Calculated properties

When cupric oxide (space group P42/mmc, No. 131) (ε_biax = +1.5% in the (001) plane) is calculated with PBE (remark: doubtful), the average in-plane stress (σxx + σyy)/2 (tensile > 0) is 2.513 GPa.

We ran r2SCAN on cobalt(II) selenide (space group P63/mmc, No. 194) (remark: doubtful) and found that its mean Fermi speed is 2.953 10⁵ m/s.

We ran r²SCAN+rVV10 on WMo3SeTe7 (space group P3m1, No. 156) (+1.5% (0001) biaxial strain, out-of-plane dimension fixed) and found that its computed minimum direct band gap is 0.690 eV.

We ran PBE on TlGaAs2 (space group P4/mmm, No. 123) and found that its computed band gap is 0.0 eV.